Simulation summary

DFT-LDA gives ZrCo4Cu (No. 216) a N(E) within ~0.4 eV of EF of 1.324 states/eV per atom, an electron spin polarization in an energy window around EF of -49.40 % and a highest spin moment of any atom of 0.950 μ_B.

DFT-LDA predicts that BaSrInGaAl2 (No. 44) has a N(E) within ~0.4 eV of EF of 0.392 states/eV per atom.

LAK gives Ba2Rh2Si3Ge3 (No. 5) a N(E) within ~0.4 eV of EF of 0.396 states/eV per atom.

r2SCAN meta-GGA predicts that LuScIn4S8 (No. 12) ((010) plane strained biaxially by -3%, remaining dimensions unchanged) has a N(E) within ~0.4 eV of EF of 0.365 states/eV per atom, an energy difference ΔE with respect to the unstrained lattice of 19.34 meV per atom and an average in-plane normal stress (+ tensile, − compressive) of -4.571 GPa.

PBEsol+SOC predicts that FePd3 (No. 166) has a N(E) within ~0.4 eV of EF of 1.074 states/eV per atom, a highest spin moment of any atom of 3.254 μ_B and a largest orbital moment magnitude on any atom of 0.076 μ_B. Experimentally, FePd3 (Cu3Au type, Pm-3m) has an ordered moment of 2.73 μB (for Fe, 300 K, neutron diffraction and magnetization).

r²SCAN+SOC predicts that Sr2CdAgIn2 (Cm) has a N(E) within ~0.4 eV of EF of 0.397 states/eV per atom and an excess enthalpy over a mechanical mixture of Imm2 SrAgIn and Imm2 SrCdIn of -5.665 meV per atom.

r2SCAN meta-GGA gives Ti2MoZr6N3 (No. 12) (uniaxial ε_[010] = -3%, ε⊥ = 0) a N(E) within ~0.4 eV of EF of 0.673 states/eV per atom, an energy difference ΔE with respect to the unstrained lattice of 9.767 meV per atom and a uniaxial stress (tension positive) of -6.255 GPa.

MS1 gives HfTiNi3W (No. 160) a N(E) within ~0.4 eV of EF of 1.106 states/eV per atom and an excess enthalpy over a mechanical mixture of F-43m HfTiNi4 and F-43m HfTiW4 of 123.0 meV per atom.